Calculated properties

formula	case	method	remark	result
a-Si3N4 with 4.3 NH2/nm² and 4.3 NH/nm²	reaction N-H* + Ru(tmm)(CO)3 → N-Ru(CO)3(tmm·H)* (Ru(tmm)(CO)3 = tricarbonyl(trimethylenemethane)ruthenium) at a full inhibitor layer of butylamine (bound by BuNH2 → C4H11N*; 1.7 per nm²), less one molecule per cell,, 1.16 nm² cell	rev-vdW-DF2//r2SCAN+rVV10	not checked against measurements; a lower path may exist; from a constrained structure, not a true saddle; its edge-sharing tetrahedra may be unusually reactive; one patch of a glass that a learned potential made; the slab has a lower form; the true top may be higher	transition-state energy (relative to the separated reactants) 0.30 eV; activation barrier (from the adsorbed state) 0.93 eV; shift of the transition-state energy by the inhibitor (inhibited less uninhibited surface, each at its best site) -0.09 eV
amorphous SiO2 with 4.1 OH/nm²	reaction [C6H5O3P]H* + MoCl5 → [C6H5O3P]MoCl4* + HCl at a full inhibitor layer of phenylphosphonic acid (bound by PhPO3H2 + OH* → PC6H6O3* + H2O; 3.4 per nm²), less one molecule per cell,, 1.45 nm² cell	HSE06-D3(BJ)//r2SCAN+rVV10	not checked against measurements; from a constrained structure, not a true saddle; one patch of a glass that a learned potential made; the products lie above the transition state; the slab has a lower form	transition-state energy (relative to the separated reactants) -0.33 eV
clean (0001) surface of ruthenium	reaction Ru(chd)(CO)3 → Ru(chd)(CO)3* (between the inhibitors; Ru(chd)(CO)3 = tricarbonyl(1,3-cyclohexadiene)ruthenium) at a full inhibitor layer of (dimethylamino)trimethylsilane (bound by SiMe3(NMe2) → SiC5H14N* + ½ H2; 1.9 per nm²), 1.57 nm² cell	optB88-vdW//r2SCAN+rVV10	not checked against measurements; the inhibitors move aside, over an unknown barrier; the top may be a constrained point on the way into the layer	transition-state energy (relative to the separated reactants) -0.51 eV; activation barrier (from the adsorbed state) 0.10 eV
hydroxylated m-ZrO2(-111), bridging OH coverage 4.5 nm⁻²	reaction O-H* + MoCl5 → O-MoCl4* + HCl at a full inhibitor layer of (dimethylamino)trimethylsilane (bound by SiMe3(NMe2) + H* → SiC3H9* + C2H7N; 3.0 per nm²), less one molecule per cell,, 1.33 nm² cell	optB88-vdW//r2SCAN+rVV10	not checked against measurements; from a constrained structure, not a true saddle	transition-state energy (relative to the separated reactants) -1.63 eV; activation barrier (from the adsorbed state) 0.35 eV; shift of the transition-state energy by the inhibitor (inhibited less uninhibited surface, each at its best site) 0.25 eV